Task: estimate the transition-state theory on r2SCAN+rVV10 result for an isolated Cu adatom on Ru(0001) under 1.5% biaxial tensile strain (remark: not checked against measurements).
Answer: rate constant k_hop(25 °C) per path, easiest direction 1e+10 s⁻¹, rate constant k_hop(100 °C) per path, easiest direction 3.1e+10 s⁻¹ and rate constant k_hop(250 °C) per path, easiest direction 1e+11 s⁻¹

Q: What does transition-state theory on r2SCAN+rVV10 with PBEsol's prefactor give for a single Ru adatom on a coherently strained Ni bilayer on a substrate of Cu(100) (remark: not checked against measurements; the added element's arrangement is assumed)?
A: The rate constant k_hop(25 °C) per path, easiest direction is 0.032 s⁻¹, the rate constant k_hop(100 °C) per path, easiest direction is 21 s⁻¹, the rate constant k_hop(250 °C) per path, easiest direction is 33000 s⁻¹ and the rate constant k_hop(400 °C) per path, easiest direction is 1.9e+06 s⁻¹.

Q: What does transition-state theory on PBEsol with r2SCAN+rVV10's prefactor give for an individual Mo ad-atom on Mo(110) whose topmost layer has one in four atoms replaced by Ir (remark: not checked against measurements; the added element's arrangement is assumed)?
A: The rate constant k_hop(25 °C) per path, easiest direction is 4.1e-07 s⁻¹, the rate constant k_hop(100 °C) per path, easiest direction is 0.0026 s⁻¹, the rate constant k_hop(250 °C) per path, easiest direction is 54 s⁻¹ and the rate constant k_hop(400 °C) per path, easiest direction is 14000 s⁻¹.

Q: What does transition-state theory on RPBE with r2SCAN+rVV10's prefactor give for a ruthenium adatom on iridium (100) (remark: the same calculation in r2SCAN+rVV10 missed its lab check on barriers)?
A: The rate constant k_hop(25 °C) per path, easiest direction is 8.3e-06 s⁻¹, the rate constant k_hop(100 °C) per path, easiest direction is 0.028 s⁻¹, the rate constant k_hop(250 °C) per path, easiest direction is 300 s⁻¹ and the rate constant k_hop(400 °C) per path, easiest direction is 50000 s⁻¹.

Task: estimate the transition-state theory on r2SCAN+rVV10 result for a single Mo adatom on Ta(110) with Ir in a quarter of its top layer (remark: not checked against measurements; the added element's arrangement is assumed).
Answer: rate constant k_hop(25 °C) per path, easiest direction 3.6e-14 s⁻¹, rate constant k_hop(100 °C) per path, easiest direction 6.9e-09 s⁻¹, rate constant k_hop(250 °C) per path, easiest direction 0.0073 s⁻¹ and rate constant k_hop(400 °C) per path, easiest direction 16 s⁻¹

Q: What does transition-state theory on HSE06//r2SCAN+rVV10 with r2SCAN+rVV10's prefactor give for a single Co adatom on Si(100)-(2×1), with one Cl on each dimer atom (remark: the same calculation in r2SCAN+rVV10 missed its lab check on barriers; it lies within the top layers, so is no ordinary adatom; may depend on the cell and k-mesh; functionals disagree on its spin)?
A: The rate constant k_hop(25 °C) per path, easiest direction is 4300 s⁻¹, the rate constant k_hop(100 °C) per path, easiest direction is 330000 s⁻¹, the rate constant k_hop(250 °C) per path, easiest direction is 4.8e+07 s⁻¹ and the rate constant k_hop(400 °C) per path, easiest direction is 7.6e+08 s⁻¹.

Task: estimate the transition-state theory on r2SCAN+rVV10 with RPBE's prefactor result for a molybdenum adatom on iron (100) (remark: this method missed its lab check on barriers).
Answer: rate constant k_hop(25 °C) per path, easiest direction 200000 s⁻¹, rate constant k_hop(100 °C) per path, easiest direction 4.7e+06 s⁻¹, rate constant k_hop(250 °C) per path, easiest direction 1.7e+08 s⁻¹ and rate constant k_hop(400 °C) per path, easiest direction 1.3e+09 s⁻¹

Q: What does transition-state theory on RPBE with r2SCAN+rVV10's prefactor give for a single Mo adatom on W(110) with Si in a quarter of its top layer (remark: not checked against measurements; the added element's arrangement is assumed)?
A: The rate constant k_hop(25 °C) per path, easiest direction is 5.6e-07 s⁻¹, the rate constant k_hop(100 °C) per path, easiest direction is 0.0035 s⁻¹, the rate constant k_hop(250 °C) per path, easiest direction is 76 s⁻¹ and the rate constant k_hop(400 °C) per path, easiest direction is 19000 s⁻¹.